DFT results

compound, case, theory, remark, mol. frac. at temp. where VP is 1 Torr
gaseous MnC5O5 in the saturated vapor over solid Mn2(CO)10, "molecular crystal, space group C2/c, 2 formula units per primitive cell", rev-vdW-DF2, "this method missed its lab check on differences between like compounds; melting and decomposition are ignored; this method overstates metal-organics' vapor pressures, on average over tenfold; this functional's sublimation energies depend on the pseudopotentials", 5.7e-09
gaseous WBr4S in the saturated vapor over solid W2Br8S2, "molecular crystal, space group P21/c, 2 formula units per primitive cell", PBE0-D4//rev-vdW-DF2, the same calculation in rev-vdW-DF2 missed its lab check on differences between like compounds; melting and decomposition are ignored; the crystal's vibrations may need more k-points, 1
gaseous AlC6H16NO in the saturated vapor over solid Al2(dmae)2(Me)4, "molecular crystal, space group Pccn, 4 formula units per primitive cell, hypothetical packing copied from the In analogue", r2SCAN+rVV10//rev-vdW-DF2, the same calculation in rev-vdW-DF2 missed its lab check on differences between like compounds; melting and decomposition are ignored, 0.0029
gaseous CuC9H20N3 in the saturated vapor over solid Cu2(iPr-guan)2, "molecular crystal, space group C2221, 2 formula units per primitive cell", PBE0-D4//rev-vdW-DF2, "the same calculation in rev-vdW-DF2 missed its lab check on differences between like compounds; melting and decomposition are ignored; this method overstates metal-organics' vapor pressures, on average over tenfold", 1.5e-23